Computed values

α-Al2O3 (R-3c), Ge on Al's site next to a vacancy of Al, charge 0, spin 1, about C1 symmetry, nucleus: Al with 6 O at 1.79 to 2.04 Å, 1.94 Å from the atom with the most spin, mean of 2 alike / HSE06 (remark: the ground state is unsure) / quadrupole coupling eQVzz/h of ²⁷Al -2.81 MHz / field-gradient asymmetry η 0.88 / net spin on the atom (in its Voronoi cell) -0.006 electrons / net s spin on the atom (in its PAW sphere) -0.002 electrons / net p spin on the atom (in its PAW sphere) -0.003 electrons / net d spin on the atom (in its PAW sphere) -0.001 electrons
AlN (aluminum nitride), O–vacancy defect pair (O_N–V_N), charge -1, spin 1/2, about Cs symmetry, nucleus: Al with 2 N at 2.01 to 2.02 Å and 1 Al at 2.61 Å, with the most spin / DD-PBE0 on HSE06 geometries / quadrupole coupling eQVzz/h of ²⁷Al -5.86 MHz / net spin on the atom (in its Voronoi cell) 0.224 electrons